First-principles data

RPBE//rev-vdW-DF2 gives the reaction CH3C(CH2)(CH3)N* → CH3C(CH)(CH3)N* + H* on Si-terminated hexagonal MoSi2(10-11) an activation barrier from the adsorbed reactant of 1.25 eV.

optB88-vdW//rev-vdW-DF2 gives the reaction NH2* → NH* + H* on Si-terminated CoSi2(111) (remark: the same calculation in rev-vdW-DF2 missed its lab check) an activation barrier from the adsorbed reactant of 1.51 eV.

RPBE//rev-vdW-DF2 gives the elementary step N2* → 2N* on Ru(0001) with a F precoverage of 11.8 × 10¹⁴ atoms/cm² (1.02 nm² surface supercell) (remark: the reactant is unbound in this method, so this means little) an activation barrier from the adsorbed reactant of 4.16 eV.

rev-vdW-DF2 gives CHCHCCH* dissociation into CHCHC* and CH* on the Al-terminated θ-CuAl2(001) surface (remark: this method missed its lab check) an activation barrier from the adsorbed reactant of 1.17 eV.

optB88-vdW//rev-vdW-DF2 gives the MoO(C6H6)* fragmentation step giving MoO* + C6H6* on an Mo(110) slab (remark: the same calculation in rev-vdW-DF2 missed its lab check; the saddle has no imaginary mode on a rigid slab) an activation barrier from the adsorbed reactant of 0.58 eV.

optB88-vdW//rev-vdW-DF2 gives the reaction cyclo[C(CH3)(O)CHCHCHCH]* → (MeCp)* + O* on Ir(211) (remark: the same calculation in rev-vdW-DF2 missed its lab check) an activation barrier from the adsorbed reactant of 1.07 eV.

rev-vdW-DF2 predicts that the reaction AlHF* → AlF* + H* on Al/Ni-terminated NiAl(110) (remark: this method missed its lab check) has an activation barrier from the adsorbed reactant of 0.05 eV.

RPBE//rev-vdW-DF2 predicts that the reaction Ta((CH3)3CN)(N(CH3)2)2(NH3)* → Ta((CH3)3CN)(N(CH3)2)2* + NH3* on N-terminated ε-TaN(10-11) has an activation barrier from the adsorbed reactant of 0.51 eV.

RPBE//rev-vdW-DF2 predicts that the reaction CNH* → CN* + H* on Si-terminated PtSi(011) (axes b < a < c) (remark: the saddle is mainly another motion than the bond's breaking) has an activation barrier from the adsorbed reactant of 0.26 eV.

optB88-vdW//rev-vdW-DF2 gives the splitting of surface-bound SiH2Cl2 into adsorbed SiH2Cl and one chlorine adatom on the silicon-terminated (111) face of C54-structure TiSi2 precovered with 8.8 extra silicon atoms per square nanometer (1.36 nm² surface supercell) (remark: the same calculation in rev-vdW-DF2 missed its lab check on clean surfaces' barriers) an activation barrier from the adsorbed reactant of 0.89 eV, a reverse activation barrier from the separately adsorbed products of 1.25 eV and an energy of the transition state relative to the gas-phase reactant of 0.44 eV.

rev-vdW-DF2 gives the reaction Al(N(CH3)2)3Cl* → Al(N(CH3)2)2Cl* + N(CH3)2* on Al-terminated γ-TiAl(110) (remark: this method missed its lab check) an activation barrier from the adsorbed reactant of 0.59 eV.

RPBE//rev-vdW-DF2 gives the reaction Al(C2H5)(Cp)* → Al(C2H5)* + (Cp)* on Al/Rh-terminated RhAl(110) an activation barrier from the adsorbed reactant of 0.18 eV.